| compound | space group | system | functional | energy relative to the R3̄m ordering with 40% unlike pairs [meV atom⁻¹] |
|---|---|---|---|---|
| Sc2InAlN4 | R3m | R3m order with 20% unlike pairs | PET-MAD-S 1.6 (machine-learned potential) | -0.084 |